First-principles data

We ran PBEsol on r²SCAN+rVV10 geometries on a free-standing HfO₂ slab (parent phase: tetragonal P42/nmc, orientation: (110), cation layers: 6) (indexing cell 3.6 × 3.6 × 5.2 Å, biaxial strain: +1.5%, adsorbates: none, symmetry: constrained) (remark: not checked against measurements) and found that its energy of the bulk counterpart under the same strain above the strain-free bulk P21/c phase is 155.1 meV per cation.

When a free-standing ZrO₂ slab (parent phase: tetragonal P42/nmc, orientation: (100), cation layers: 8) (orientation referred to a 3.6 Å × 3.6 Å × 5.2 Å cell, in-plane strain εxx = εyy = +3%, uncovered faces) is calculated with PBEsol on r²SCAN+rVV10 geometries (remark: not checked against measurements), the energy of the bulk counterpart under the same strain above the strain-free bulk P21/c phase is 137.8 meV per cation.

We ran LDA on r²SCAN+rVV10 geometries on a free-standing Hf₀.₅Zr₀.₅O₂ slab (parent phase: tetragonal P42/nmc, orientation: (112), cation layers: 8) (clean film at a biaxial strain of +3%, Hf planes alternating with Zr planes, indexed to a 3.6 × 3.6 × 5.2 Å bulk cell) (remark: not checked against measurements) and found that its energy of the bulk counterpart under the same strain above the strain-free bulk P21/c phase is 160.0 meV per cation.